Computed values

formula & system & functional & remark & result \\
\hline
a Ga dangling bond (backed by three N) near the interface of SiO2 on the polar faces of Al0.25Ga0.75N & 0.6 Å into the Al0.25Ga0.75N from interface 1, the metal face, (0001), of Al0.25Ga0.75N against SiO2, total charge +1, reaction: Ga-H + H on an anion → bare Ga + H2 & HISS & one path at one site in one model; the reactants have a lower arrangement; not checked against measurements & initial state (IS) energy with the zero set at the noninteracting neutral dangling bond, gas-phase H$_2$ and Al$_{0.25}$Ga$_{0.75}$N valence-band-edge hole -3.75 eV \\
a Ga dangling bond (backed by three N) near the interface of Si3N4 on the polar faces of Al0.25Ga0.75N & 0.6 Å into the Al0.25Ga0.75N from interface 1, the metal face, (0001), of Al0.25Ga0.75N against Si3N4, total charge +1, reaction: Ga-H + H on an anion → bare Ga + H2 & HSE & one path at one site in one model; not checked against measurements & initial state (IS) energy with the zero set at the noninteracting neutral dangling bond, gas-phase H$_2$ and Al$_{0.25}$Ga$_{0.75}$N valence-band-edge hole -3.72 eV; transition-state energy relative to an isolated neutral dangling bond, gas-phase H$_2$ and a hole at the valence-band maximum of Al$_{0.25}$Ga$_{0.75}$N -2.37 eV; energy of the final configuration relative to an isolated uncharged dangling bond, H$_2$ in vacuum and a hole at the valence-band maximum of Al$_{0.25}$Ga$_{0.75}$N -2.77 eV \\
Ga3≡N• dangling bond near the Al$_2$O$_3$/Al$_{0.25}$Ga$_{0.75}$N(0001) interface & 1.0 Å into the Al0.25Ga0.75N from interface 2, the N face, (000-1), of Al0.25Ga0.75N against Al2O3, total charge +1, reaction: among the atoms of N-H + H on an anion, a step that breaks N-H and O-H and forms N-H and O-H & HSE & one path at one site in one model; not checked against measurements & initial state (IS) energy with the zero set at the noninteracting neutral dangling bond, gas-phase H$_2$ and Al$_{0.25}$Ga$_{0.75}$N valence-band-edge hole -4.17 eV; energy of the final configuration relative to an isolated uncharged dangling bond, H$_2$ in vacuum and a hole at the valence-band maximum of Al$_{0.25}$Ga$_{0.75}$N -4.17 eV \\